First-principles data

When a substitutional bismuth impurity at the tin site in tetragonal SnSSe (I4$_{1}$md, tetragonal) (1 in 8) is calculated with DFT (PBEsol), the substitution energy is 0.93 eV.
We ran DFT (PBE) on the (100) surface of orthorhombic Ni$_{2}$CuSn (Ama2, orthorhombic) (8.5 Å film) (remark: doubtful: it includes the strain energy of another functional's geometry) and found that its surface energy is 1.33 J/m2.
When the (100) surface of Hf4PtCd (C2/m) (22.6 Å film) is calculated with PET-OMat-S (machine-learned potential), the surface energy is 2.09 J/m2.
When orthorhombic ZrVZn (Imma, orthorhombic) is calculated with DFT (LDA) (remark: doubtful: it includes the strain energy of another functional's geometry), the energy of mixing from ZrV2 and ZrZn2 in the Fd-3m structure is 21.49 meV/atom.
When the (010) surface of beta-NaFeO2-type MgSiN$_{2}$ (16.2 Å film) is calculated with DFT (LDA) (remark: doubtful: it includes the strain energy of another functional's geometry), the surface energy is 2.33 J/m2.
When the (100) surface of tetragonal YRu$_{2}$P$_{2}$ (I4/mmm, tetragonal) (10.0 Å film) is calculated with DFT (PBEsol), the surface energy is 2.15 J/m2.
When the (11$\bar{2}$0) surface of trigonal CoNiCu (P3m1, trigonal) (3.7 Å film) is calculated with DFT (PBEsol), the surface energy is 2.49 J/m2.
When the (010) surface of NbW (Cmme) (4.6 Å film) is calculated with DFT (PBE), the surface energy is 2.67 J/m2.
When the (100) surface of tetragonal Al$_{3}$PAs$_{2}$ (I$\bar{4}$m2, tetragonal) (7.9 Å film) is calculated with PBE+D3, the calculated smallest direct gap is 1.618 eV.
We ran HSE06@PBE on the (110) surface of orthorhombic GeO$_{2}$ (C222$_{1}$, orthorhombic) (13.2 Å film) and found that its calculated band gap is 2.39 eV. As measured, bulk GeO2 (rutile, P42/mnm) has a band gap of 4.68 eV.
We ran DFT (r2SCAN) on a substitutional antimony impurity at the selenium site (next to 2 Mo and 1 W) in a sheet of WMoSe$_{4}$ (1 in 24) (remark: doubtful: it includes the strain energy of another functional's geometry) and found that its substitution energy is 2.25 eV.
When monoclinic Ga$_{2}$AlInP$_{4}$ (Pm, monoclinic) is calculated with hybrid DFT (HSE06), the calculated band gap is 2.03 eV.
We ran DFT (r2SCAN) on a neutral nitrogen-site vacancy (next to 1 Mo and 3 W) in trigonal WMoN$_{2}$ (P3m1, trigonal) (36-atom cell) and found that its density of states within about 0.4 eV of the Fermi level is 0.645 states/eV per atom.
When a neutral tellurium antisite on the tungsten site in hexagonal WMoSe$_{2}$Te$_{2}$ (P$\bar{6}$m2, hexagonal) (24-atom cell) is calculated with PBE0@PBE (remark: doubtful), the calculated widest gap near the Fermi level is 0.789 eV.
We ran PET-OMat-S+D3(BJ) (machine-learned potential) on monoclinic In$_{2}$PAs (Cm, monoclinic) and found that its volume is 27.0 Å³/atom.
When a sheet of orthorhombic NbMoSe$_{4}$ (Pmmn, orthorhombic) (1 layer) is calculated with vdW-DF2 (remark: doubtful: it includes the strain energy of another functional's geometry), the energy of formation is -0.48 eV/atom.